Crystal & Space group & System & Functional & Remark & Substitution energy [eV] \\
\hline
IrTa3 & No. 223 & substitutional Ti impurity at the Ta site (TiTa), on 1 of 24 sublattice sites & DFT-r2SCAN & doubtful & -0.22 \\
SrPt2Cd4 & P42/mnm & Ir substituting for Pt, 1 in 8 & PET-OMat-S (machine-learned potential) & - & 1.35 \\